With PET-MAD-S 1.6 (machine-learned potential), we obtain for Bi₂AsS (R-3m, rhombohedral) (remark: doubtful: it relaxed to a cell whose proportions differ from the given one's by over 8%) a formation enthalpy of -0.09 eV per atom.
With mBEEF, we obtain for Ti₃InN (Pmmm, orthorhombic) a calculated energy gap of 0.00 eV.
With PET-OMAD-S (machine-learned potential), we obtain for MgCd₂ZnSe₄ (P-42m, tetragonal) a single-crystal elastic constant C44 of 24.83 GPa, a Poisson's ratio (Hill) of 0.350, a vL (polycrystal) of 3.869 km s⁻¹, an isotropic aggregate VS of 1.857 km s⁻¹ and a Debye temperature from elastic constants of 209.6 K.
Calculations on Si₂CSn (Fmm2, orthorhombic) ((010) in-plane biaxial strain of +3%) with HSE06 yield an atomic volume of 19.3 Å³/atom.